Relaxed structures from a DFT study of W on Ge's site at the 90° Shockley partial in Ge (Fd-3m)

They can include metastable forms and reference structures, such as a clean host or a free molecule. Learned potentials proposed many of the starting structures, and made any amorphous part.

The defect in the dipole's cell (Ge575W, charge -1, net moment 1 μB), relaxed in r2SCAN:
576
Lattice="19.6782 -19.7375 0.0104 21.9969 19.7375 -0.0297 0 0 16.0607" pbc="T T T"
Ge 20.498 -16.859 0.029
Ge 22.779 -16.026 0.021
Ge 15.736 -13.56 0.023
Ge 22.688 -13.571 0.013
Ge 18.054 -12.735 0.02
Ge 24.966 -12.712 0.006
Ge 11.015 -10.285 0.019
Ge 18.025 -10.266 0.013
Ge 24.931 -10.275 -0.001
Ge 20.347 -9.449 0.007
Ge 20.38 -6.985 0.006
Ge 29.529 -6.282 -0.008
Ge 15.737 -6.152 0.003
Ge 22.705 -6.162 -0.001
Ge 8.61 -6.145 0.014
Ge 8.524 -3.669 0.004
Ge 15.84 -3.684 0.002
Ge 22.818 -3.7 -0.001
Ge 36.252 -3.721 0.046
Ge 31.809 -3.169 -0.011
Ge 3.817 -2.881 0.03
Ge 18.214 -2.875 -0.001
Ge 18.537 -0.423 0.006
Ge 20.876 0.417 -0.011
Ge 35.512 2.842 0.035
Ge 7.674 2.913 -0.001
Ge 21.169 2.871 -0.002
Ge 14.364 3.018 0.014
Ge 30.667 3.572 0.044
Ge 23.521 3.694 0
Ge 37.819 3.708 0.008
Ge 16.668 3.765 -0.001
Ge 30.678 6.081 0.009
Ge 16.725 6.202 0
Ge 23.621 6.157 -0.003
Ge 19.029 7.012 -0.005
Ge 25.966 6.963 0.002
Ge 33.018 6.953 0.002
Ge 25.987 9.434 -0.001
Ge 19.042 9.462 0
Ge 14.454 10.253 0.007
Ge 21.348 10.285 -0.006
Ge 28.321 10.251 0.012
Ge 14.417 12.685 0.032
Ge 21.304 12.744 -0.002
Ge 28.289 12.731 0.001
Ge 16.682 13.562 0.011
Ge 23.611 13.563 -0.004
Ge 23.509 16.024 0
Ge 18.845 16.857 0.015
Ge 3.486 -0.417 0.094
Ge 38.167 -0.423 0.061
Ge 1.119 0.412 0.053
Ge 7.949 0.445 0.079
Ge 31.832 -0.774 0.169
Ge 35.786 0.363 0.151
Ge 13.929 0.64 0.274
Ge 11.609 0.647 1.307
Ge 11.047 2.999 1.842
Ge 12.199 -6.08 1.947
Ge 12.234 -3.576 1.878
Ge 24.379 0.391 1.935
Ge 8.716 7.058 1.935
Ge 17.041 -16.845 2.041
Ge 19.336 -16.013 2.037
Ge 19.236 -13.554 2.026
Ge 26.123 -13.535 1.999
Ge 14.542 -12.747 2.031
Ge 21.539 -12.732 2.019
Ge 14.524 -10.264 2.017
Ge 21.505 -10.273 2.013
Ge 28.372 -10.259 1.975
Ge 30.686 -9.506 1.994
Ge 9.843 -9.435 2.031
Ge 16.858 -9.441 2.024
Ge 23.808 -9.44 2.009
Ge 30.668 -7.09 1.995
Ge 16.887 -6.967 2.023
Ge 23.841 -6.986 2.006
Ge 9.844 -6.926 2.017
Ge 19.231 -6.159 2.016
Ge 26.152 -6.168 1.992
Ge 5.026 -3.692 2.042
Ge 19.339 -3.694 2.017
Ge 26.261 -3.71 1.991
Ge 21.689 -2.87 2.002
Ge 28.575 -2.888 2.013
Ge 7.349 -2.829 2.049
Ge 14.681 -2.815 1.987
Ge 35.092 -2.831 2.037
Ge 29.254 -0.471 2.02
Ge 21.996 -0.416 1.988
Ge 17.5 0.424 2.034
Ge 39.351 0.426 2.016
Ge 31.903 2.691 2.024
Ge 24.69 2.847 1.989
Ge 4.262 2.882 2.022
Ge 17.729 2.881 2.011
Ge 27.094 3.619 1.984
Ge 34.242 3.647 2.021
Ge 20.052 3.707 2.006
Ge 6.508 3.761 1.984
Ge 13.277 3.896 1.994
Ge 27.149 6.105 1.992
Ge 34.214 6.129 2.01
Ge 20.152 6.166 2.002
Ge 13.302 6.301 2.004
Ge 29.512 6.902 2.033
Ge 15.61 7.038 2.007
Ge 22.474 6.993 2.001
Ge 29.517 9.412 2.016
Ge 15.607 9.466 2.013
Ge 22.5 9.456 2.003
Ge 17.896 10.294 2.005
Ge 24.823 10.275 2.003
Ge 17.847 12.741 2.007
Ge 24.79 12.744 2.005
Ge 20.137 13.566 2.004
Ge 27.112 13.576 2.007
Ge 20.027 16.018 2.005
Ge 22.311 16.849 2.003
Ge 21.999 19.312 2.015
Ge 32.943 -6.257 2.055
Ge 32.896 -3.825 2.077
Ge 15.184 -0.384 2.083
Ge 34.378 -0.417 2.117
Ge 4.662 0.43 2.101
Ge 7.078 -0.359 2.204
W 31.8 0.215 2.33
Ge 11.744 -0.357 3.612
Ge 11.129 -2.765 3.913
Ge 27.784 0.318 3.859
Ge 35.868 0.399 3.928
Ge 9.89 3.849 3.863
Ge 9.876 6.272 3.918
Ge 20.51 -16.85 4.044
Ge 22.789 -16.013 4.039
Ge 15.747 -13.56 4.035
Ge 22.691 -13.561 4.027
Ge 18.063 -12.735 4.034
Ge 24.978 -12.732 4.017
Ge 11.011 -10.295 4.037
Ge 18.032 -10.27 4.026
Ge 24.939 -10.288 4.012
Ge 20.351 -9.453 4.021
Ge 27.231 -9.471 3.991
Ge 13.341 -9.42 4.016
Ge 20.384 -6.992 4.017
Ge 27.233 -7.043 4
Ge 13.354 -6.917 3.991
Ge 29.543 -6.312 4.003
Ge 22.703 -6.163 4.011
Ge 8.68 -6.056 4.035
Ge 15.717 -6.125 4.028
Ge 29.55 -3.909 4
Ge 22.814 -3.707 4.003
Ge 36.275 -3.714 4.009
Ge 15.793 -3.644 4.034
Ge 8.666 -3.534 4.029
Ge 3.789 -2.889 4.039
Ge 18.189 -2.861 4.025
Ge 25.139 -2.888 3.991
Ge 3.463 -0.424 4.049
Ge 25.436 -0.439 3.959
Ge 38.235 -0.412 4.01
Ge 1.133 0.422 4.03
Ge 20.886 0.416 4.024
Ge 28.217 2.758 4.013
Ge 14.3 2.907 3.978
Ge 21.181 2.872 4.007
Ge 35.52 2.86 4.013
Ge 7.623 3.012 4.018
Ge 16.613 3.712 4.012
Ge 23.535 3.692 3.991
Ge 37.828 3.713 4.015
Ge 30.685 6.017 4.047
Ge 16.703 6.166 4.011
Ge 23.633 6.161 4
Ge 33.013 6.937 4.019
Ge 19.012 6.99 4.007
Ge 25.982 6.968 3.993
Ge 12.164 7.068 4.009
Ge 19.032 9.444 4.006
Ge 12.152 9.486 4.012
Ge 26.006 9.45 4.002
Ge 14.459 10.263 4.021
Ge 21.338 10.273 4.01
Ge 28.345 10.286 4.01
Ge 14.431 12.692 4.037
Ge 21.295 12.732 4.01
Ge 28.337 12.785 4.008
Ge 16.695 13.569 4.008
Ge 23.6 13.554 4.01
Ge 23.49 16.012 4.009
Ge 18.869 16.862 4.008
Ge 31.77 -2.985 4.109
Ge 18.512 -0.408 4.081
Ge 14.041 0.445 4.063
Ge 30.68 3.468 4.078
Ge 8.047 0.623 4.307
Ge 31.262 -0.607 4.672
Ge 10.358 0.636 5.347
Ge 28.949 -0.644 5.762
Ge 10.926 2.977 5.872
Ge 19.232 -13.562 6.045
Ge 26.125 -13.514 6.039
Ge 14.558 -12.734 6.039
Ge 21.534 -12.74 6.039
Ge 14.531 -10.257 6.022
Ge 21.496 -10.284 6.032
Ge 28.387 -10.261 5.993
Ge 23.798 -9.459 6.02
Ge 30.687 -9.463 6.027
Ge 9.839 -9.441 6.042
Ge 16.864 -9.441 6.03
Ge 16.894 -6.972 6.024
Ge 23.817 -7.012 6.02
Ge 30.682 -7.041 6.03
Ge 9.841 -6.936 6.04
Ge 19.236 -6.163 6.022
Ge 26.121 -6.207 6.008
Ge 12.191 -6.088 6.014
Ge 26.185 -3.772 6.008
Ge 5.008 -3.714 6.035
Ge 19.349 -3.702 6.018
Ge 12.219 -3.585 5.989
Ge 28.483 -3.017 5.986
Ge 21.697 -2.872 6.011
Ge 35.173 -2.887 6.033
Ge 7.31 -2.825 6.025
Ge 22.01 -0.42 6.015
Ge 34.942 -0.412 6.009
Ge 24.354 0.413 5.974
Ge 39.384 0.424 6.008
Ge 4.269 2.897 6.036
Ge 17.716 2.873 6.021
Ge 24.664 2.866 6.005
Ge 13.238 3.739 5.995
Ge 20.049 3.699 6.011
Ge 27.045 3.663 5.987
Ge 34.323 3.672 6.042
Ge 6.521 3.788 6.046
Ge 27.128 6.135 6.007
Ge 34.236 6.147 6.027
Ge 13.272 6.184 5.999
Ge 20.15 6.163 6.013
Ge 29.489 6.926 6.02
Ge 8.735 7.043 5.953
Ge 15.577 6.994 6.016
Ge 22.476 6.981 6.009
Ge 15.591 9.436 6.023
Ge 22.499 9.445 6.013
Ge 29.508 9.427 6.017
Ge 17.889 10.266 6.01
Ge 24.823 10.26 6.012
Ge 17.85 12.715 6.002
Ge 24.784 12.729 6.013
Ge 20.138 13.561 6.017
Ge 27.103 13.557 6.014
Ge 20.035 16.017 6.012
Ge 22.322 16.852 6.019
Ge 22.054 19.324 6.026
Ge 17.03 -16.852 6.057
Ge 19.329 -16.023 6.055
Ge 32.974 -6.241 6.055
Ge 32.952 -3.811 6.078
Ge 14.634 -2.813 6.067
Ge 6.798 -0.387 6.136
Ge 4.493 0.429 6.081
Ge 17.331 0.429 6.091
Ge 32.011 2.772 6.129
Ge 14.903 -0.346 6.201
Ge 32.642 0.359 6.427
Ge 10.224 -0.392 7.628
Ge 27.916 0.334 7.822
Ge 10.847 -2.804 7.921
Ge 25.505 -0.434 7.946
Ge 9.891 3.836 7.912
Ge 22.699 -13.561 8.045
Ge 24.977 -12.697 8.039
Ge 18.023 -10.267 8.044
Ge 24.949 -10.254 8.031
Ge 13.345 -9.451 8.03
Ge 20.345 -9.449 8.039
Ge 27.25 -9.438 8.002
Ge 13.378 -6.963 8.005
Ge 20.374 -6.987 8.036
Ge 27.267 -6.999 8.013
Ge 15.733 -6.156 8.034
Ge 22.698 -6.164 8.027
Ge 29.574 -6.199 8.031
Ge 8.607 -6.144 8.045
Ge 29.604 -3.754 8.028
Ge 36.312 -3.786 8.013
Ge 8.521 -3.668 8.035
Ge 15.837 -3.686 8.032
Ge 22.803 -3.702 8.026
Ge 18.211 -2.876 8.027
Ge 25.132 -2.881 8.009
Ge 18.538 -0.424 8.033
Ge 38.339 -0.428 8.034
Ge 20.878 0.418 8.007
Ge 36.033 0.385 8.014
Ge 28.214 2.799 7.974
Ge 7.673 2.913 8.03
Ge 21.168 2.872 8.023
Ge 14.367 3.016 8.043
Ge 30.628 3.577 8.045
Ge 23.52 3.695 8.015
Ge 37.832 3.712 8.046
Ge 16.671 3.763 8.026
Ge 30.656 6.08 8.032
Ge 16.727 6.2 8.023
Ge 23.62 6.158 8.021
Ge 9.868 6.257 7.961
Ge 33.001 6.938 8.026
Ge 12.168 7.03 8.001
Ge 19.031 7.013 8.021
Ge 25.966 6.961 8.02
Ge 25.985 9.434 8.025
Ge 12.161 9.45 8.003
Ge 19.044 9.464 8.022
Ge 28.32 10.246 8.03
Ge 14.458 10.255 8.031
Ge 21.351 10.281 8.022
Ge 21.307 12.739 8.024
Ge 28.287 12.729 8.025
Ge 16.714 13.517 8.014
Ge 23.613 13.56 8.024
Ge 23.509 16.021 8.026
Ge 18.886 16.84 8.027
Ge 20.51 -16.854 8.063
Ge 22.79 -16.018 8.055
Ge 15.739 -13.56 8.054
Ge 18.057 -12.734 8.053
Ge 11.008 -10.294 8.053
Ge 31.915 -2.988 8.132
Ge 3.818 -2.882 8.06
Ge 3.498 -0.417 8.134
Ge 1.141 0.417 8.099
Ge 7.942 0.444 8.113
Ge 35.531 2.827 8.055
Ge 14.429 12.689 8.051
Ge 13.933 0.639 8.304
Ge 32.488 -0.656 8.69
Ge 11.611 0.645 9.335
Ge 34.764 -0.629 9.829
Ge 12.235 -3.575 9.908
Ge 11.049 2.997 9.87
Ge 26.125 -13.534 10.03
Ge 21.538 -12.734 10.05
Ge 14.501 -10.296 10.047
Ge 21.503 -10.276 10.042
Ge 28.376 -10.259 10.004
Ge 30.69 -9.508 10.019
Ge 23.805 -9.443 10.039
Ge 30.679 -7.092 10.018
Ge 23.831 -6.991 10.034
Ge 9.842 -6.924 10.047
Ge 19.219 -6.169 10.045
Ge 26.14 -6.175 10.02
Ge 12.197 -6.08 9.977
Ge 19.327 -3.701 10.047
Ge 26.227 -3.721 10.018
Ge 35.212 -3.02 10.046
Ge 21.674 -2.874 10.031
Ge 28.539 -2.921 10.042
Ge 14.683 -2.814 10.018
Ge 28.761 -0.454 9.957
Ge 21.974 -0.419 10.018
Ge 24.345 0.403 9.965
Ge 17.733 2.883 10.04
Ge 24.666 2.857 10.018
Ge 34.172 3.528 10.043
Ge 27.062 3.635 10.01
Ge 20.056 3.709 10.036
Ge 6.509 3.761 10.016
Ge 13.279 3.893 10.023
Ge 27.135 6.118 10.023
Ge 34.159 6.053 10.032
Ge 20.152 6.17 10.034
Ge 13.305 6.296 10.032
Ge 15.615 7.029 10.03
Ge 22.477 6.99 10.032
Ge 8.717 7.058 9.964
Ge 29.508 9.423 10.041
Ge 15.615 9.454 10.032
Ge 22.499 9.454 10.035
Ge 17.903 10.285 10.035
Ge 24.823 10.272 10.034
Ge 17.858 12.729 10.038
Ge 24.787 12.741 10.038
Ge 20.146 13.558 10.036
Ge 27.11 13.572 10.037
Ge 20.038 16.009 10.035
Ge 22.319 16.846 10.036
Ge 17.048 -16.852 10.073
Ge 19.341 -16.016 10.07
Ge 19.236 -13.558 10.057
Ge 14.505 -12.794 10.058
Ge 16.84 -9.462 10.053
Ge 9.838 -9.434 10.06
Ge 16.875 -6.982 10.053
Ge 32.967 -6.303 10.099
Ge 32.955 -3.885 10.124
Ge 5.021 -3.695 10.074
Ge 7.345 -2.83 10.081
Ge 15.191 -0.384 10.114
Ge 4.657 0.429 10.146
Ge 17.51 0.425 10.066
Ge 39.361 0.42 10.065
Ge 31.704 2.762 10.122
Ge 4.264 2.881 10.056
Ge 29.494 6.92 10.055
Ge 22.01 19.309 10.063
Ge 7.074 -0.36 10.241
Ge 31.051 0.357 10.335
Ge 11.747 -0.357 11.641
Ge 11.129 -2.764 11.943
Ge 35.742 0.351 11.943
Ge 9.891 3.844 11.892
Ge 9.875 6.266 11.946
Ge 24.975 -12.737 12.047
Ge 24.935 -10.294 12.041
Ge 20.341 -9.462 12.049
Ge 27.227 -9.478 12.019
Ge 13.336 -9.426 12.045
Ge 27.224 -7.052 12.026
Ge 20.374 -6.999 12.046
Ge 13.352 -6.92 12.02
Ge 29.534 -6.328 12.019
Ge 22.692 -6.169 12.039
Ge 29.552 -3.925 12.021
Ge 22.796 -3.71 12.033
Ge 25.115 -2.889 12.021
Ge 25.358 -0.431 12.014
Ge 38.156 -0.436 12.015
Ge 27.677 0.363 11.98
Ge 35.483 2.828 12.032
Ge 14.303 2.907 12.009
Ge 21.181 2.873 12.044
Ge 7.625 3.008 12.049
Ge 16.617 3.712 12.043
Ge 23.535 3.691 12.037
Ge 37.807 3.684 12.036
Ge 16.705 6.166 12.042
Ge 23.632 6.161 12.037
Ge 33 6.928 12.047
Ge 19.012 6.993 12.043
Ge 25.98 6.967 12.036
Ge 12.163 7.058 12.036
Ge 19.03 9.449 12.047
Ge 26.005 9.45 12.038
Ge 12.154 9.473 12.036
Ge 14.47 10.22 12.048
Ge 21.338 10.273 12.045
Ge 28.342 10.289 12.044
Ge 28.335 12.787 12.04
Ge 23.598 13.552 12.046
Ge 23.484 16.011 12.048
Ge 18.884 16.849 12.045
Ge 20.507 -16.856 12.079
Ge 22.787 -16.017 12.072
Ge 15.726 -13.583 12.061
Ge 22.688 -13.566 12.058
Ge 18.047 -12.752 12.061
Ge 11.007 -10.3 12.062
Ge 18.021 -10.284 12.055
Ge 8.679 -6.055 12.066
Ge 15.715 -6.128 12.059
Ge 36.315 -3.768 12.085
Ge 15.793 -3.646 12.066
Ge 8.665 -3.534 12.059
Ge 31.786 -3.038 12.12
Ge 3.785 -2.893 12.076
Ge 18.189 -2.861 12.059
Ge 3.449 -0.429 12.095
Ge 18.517 -0.408 12.118
Ge 1.108 0.415 12.091
Ge 14.044 0.446 12.092
Ge 20.895 0.416 12.07
Ge 28.166 2.8 12.06
Ge 30.646 6.083 12.097
Ge 14.452 12.634 12.065
Ge 21.292 12.733 12.05
Ge 16.709 13.527 12.057
Ge 30.601 3.581 12.153
Ge 8.052 0.621 12.339
Ge 31.206 -0.683 12.567
Ge 10.363 0.635 13.377
Ge 28.961 -0.661 13.784
Ge 10.927 2.977 13.902
Ge 14.529 -10.26 14.05
Ge 28.379 -10.276 14.02
Ge 23.791 -9.465 14.048
Ge 30.68 -9.486 14.049
Ge 30.667 -7.071 14.048
Ge 23.81 -7.016 14.046
Ge 26.113 -6.213 14.032
Ge 12.192 -6.087 14.043
Ge 26.169 -3.773 14.03
Ge 12.221 -3.584 14.018
Ge 28.472 -3.042 14
Ge 21.699 -2.872 14.05
Ge 13.239 3.739 14.026
Ge 20.049 3.7 14.048
Ge 13.271 6.184 14.031
Ge 20.149 6.163 14.048
Ge 8.731 7.032 13.981
Ge 22.476 6.981 14.046
Ge 22.499 9.446 14.048
Ge 24.823 10.26 14.047
Ge 24.784 12.729 14.047
Ge 27.104 13.555 14.048
Ge 17.006 -16.863 14.085
Ge 19.312 -16.035 14.08
Ge 19.22 -13.573 14.073
Ge 26.121 -13.521 14.069
Ge 14.554 -12.739 14.067
Ge 21.525 -12.749 14.066
Ge 21.489 -10.291 14.06
Ge 9.84 -9.44 14.071
Ge 16.862 -9.444 14.06
Ge 16.894 -6.974 14.054
Ge 9.843 -6.935 14.068
Ge 32.974 -6.319 14.066
Ge 19.236 -6.165 14.054
Ge 32.945 -3.911 14.056
Ge 5.008 -3.715 14.068
Ge 19.35 -3.702 14.052
Ge 35.139 -2.922 14.072
Ge 7.311 -2.826 14.057
Ge 14.635 -2.812 14.098
Ge 34.875 -0.454 14.091
Ge 22.02 -0.42 14.071
Ge 4.497 0.426 14.113
Ge 17.332 0.431 14.125
Ge 24.371 0.408 14.069
Ge 39.249 0.401 14.07
Ge 31.985 2.814 14.129
Ge 4.268 2.893 14.067
Ge 17.716 2.876 14.055
Ge 24.663 2.864 14.056
Ge 27.043 3.659 14.069
Ge 34.314 3.671 14.071
Ge 6.519 3.783 14.076
Ge 27.128 6.136 14.057
Ge 34.23 6.147 14.054
Ge 15.579 6.987 14.051
Ge 29.48 6.955 14.082
Ge 15.593 9.426 14.064
Ge 29.503 9.445 14.06
Ge 17.885 10.27 14.058
Ge 17.842 12.722 14.071
Ge 20.129 13.567 14.058
Ge 20.023 16.026 14.069
Ge 22.311 16.853 14.061
Ge 21.971 19.316 14.068
Ge 6.801 -0.388 14.167
Ge 14.903 -0.345 14.233
Ge 32.57 0.392 14.212
Ge 10.228 -0.392 15.657
Ge 9.892 3.836 15.942
Ge 27.229 -9.472 16.028
Ge 13.381 -6.957 16.033
Ge 27.229 -7.044 16.04
Ge 29.509 -3.865 16.048
Ge 25.151 -2.875 16.048
Ge 10.849 -2.804 15.951
Ge 25.61 -0.44 16.011
Ge 28.096 0.269 15.994
Ge 28.264 2.759 16.026
Ge 9.866 6.257 15.992
Ge 12.165 7.031 16.033
Ge 12.155 9.451 16.036
Ge 13.352 -9.443 16.06
